First-principles data

NbTcAl (Cmcm) by r2SCAN -> V/N 15.7 Å3/atom
LaIn7 (P4/mmm) by r2SCAN -> heat of formation -0.25 eV/atom
GdCo2Si2 (I4/mmm) by PBE -> mass density 7.39 g/cm3, E_hull (compound itself excluded from the hull) -79 meV per atom, cohesive energy (E_coh) 5.38 eV/atom, density of states at the Fermi energy 0.55 per eV per atom
MgFeV2O8 (P-1) by r2SCAN+U -> mass density 3.62 g/cm3
AlAsO4 (Pnc2) by r2SCAN -> total magnetic moment per atom 0.00 μB/atom
TlOBr (R-3m) by r2SCAN+rVV10 -> E_hull (compound itself excluded from the hull) 25 meV per atom
Na4FeO4 (P-1) by r2SCAN -> heat of formation -1.64 eV/atom
K2HgTe (Fm-3m) by r2SCAN -> calculated band-gap energy 2.18 eV
LiMg2InS4 (Pmn21) by r2SCAN+rVV10 -> heat of formation -1.39 eV/atom
β-Mn2V2O7 (C2/m) by PBE -> total magnetic moment per atom 0.00 μB/atom
NiFeV2O8 (P1) by r2SCAN+U -> calculated band-gap energy 0.77 eV
Ca5NiZn2 (Fmmm) by r2SCAN -> mass density 2.91 g/cm3, E_hull (compound itself excluded from the hull) 12 meV per atom, cohesive energy (E_coh) 2.39 eV/atom, density of states at the Fermi energy 0.80 per eV per atom
TlAlF4 (P4/mmm) by r2SCAN+rVV10 -> shear modulus G 35 GPa, elastic modulus 91 GPa
beta-HgB4O7 by HSE06 -> heat of formation -2.10 eV/atom
La2O3 (Pnma) by r2SCAN -> total magnetic moment per atom 0.00 μB/atom
CsAcCdTe3 (Cmcm), compare: mixture by BEEF-vdW -> BEEF-vdW formation energy -1.196 eV/atom, BEEF-vdW ensemble spread in E_form 0.094 eV/atom, spread of ΔE = E − E(competing-phase mixture) 20 meV per atom, ensemble probability of stability against decomposition into its competing phases 80 %
P3O5F3 (P1) by r2SCAN+D4 -> heat of formation -2.27 eV/atom
NaVSi2O6 pyroxene, double counting: following, kelvin: 600 by PBEsol+DMFT at 600 K -> share of the density of states projected onto magnetic ions at the poorer edge of that gap 87 %
Rb2PtS2 (Immm) by r2SCAN+rVV10 -> heat of formation -1.10 eV/atom
CrVO4 (Pna21) by r2SCAN+U -> mass density 4.75 g/cm3
TlSrF5 (P4/mmm) by HSE06 -> calculated minimum direct band gap 3.52 eV
KB5C (P4/mmm) by r2SCAN -> total magnetic moment per atom 0.00 μB/atom
SnP4F2 (Pm) by r2SCAN -> electronic part of the relative permittivity (εel) 8.58
Zr2Cu6P5 (R-3m) by r2SCAN -> mass density 6.13 g/cm3, E_hull (compound itself excluded from the hull) 4 meV per atom, cohesive energy (E_coh) 4.60 eV/atom, density of states at the Fermi energy 0.17 per eV per atom